Computed values

Formula	Space group	System	Method	Result
PtPdSi2	P21/m	+3.6% biaxial strain in the (010) plane	PET-OMAD-S (machine-learned potential)	energy difference ΔE with respect to the unstrained lattice 17.89 meV/atom; mean in-plane stress σ∥ (positive = tensile) 5.466 GPa
Co2NiPd3	No. 156	-	PBEsol	formation energy per atom 0.08 eV atom⁻¹